Formula  Symmetry  Method  Result
B<sub>6</sub>Rh<sub>12</sub>Zn  Im-3  r²SCAN  logarithmic volume derivative of the magnetic moment 7.08; bulk modulus under hydrostatic loading 233 GPa
NbP<sub>2</sub>Se<sub>8</sub>  P-4n2  r²SCAN+rVV10  minimum phosphorus–selenium bond distance d<sub>min</sub> 2.15 angstrom; Se–Se nearest-neighbor distance 2.29 angstrom; minimum niobium–selenium bond distance d<sub>min</sub> 2.63 angstrom